chalcopyrite BeGeAs<sub>2</sub>, point defect V<sub>Ge</sub>, under the most favorable growth conditions for the defect | r²SCAN with HSE06 band edges (remark: further charges may be stable) | formation energy for E<sub>F</sub> in the middle of the band gap 1.97 eV
rock salt rubidium hydride (Fm-3m), point defect Rb<sub>i</sub>, in equilibrium with the host's decomposition products | r²SCAN+rVV10 with HSE06 band edges | formation energy for E<sub>F</sub> in the middle of the band gap 1.24 eV